Computed values

With DFT-r2SCAN, we obtain for ordered InAl<sub>0.5</sub>Ga<sub>0.5</sub>S<sub>3</sub> (R3) an effective mass of electrons of 0.12 m₀. With PBE+D3, we obtain for Ag5PS4Cl2 (Amm2) (+2% uniaxial strain along [001]) an effective mass of electrons of 0.24 m₀. With BLYP, we obtain for BeMnSeS (Pmm2) (remark: not the ground state; doubtful) an effective mass of electrons of 1.52 m₀. Calculations on Ga<sub>6</sub>AlP<sub>3</sub>As<sub>4</sub> (R3m) (+2% biaxial strain parallel to (0001)) with DFT-PBEsol yield an effective mass of electrons of 0.16 m₀.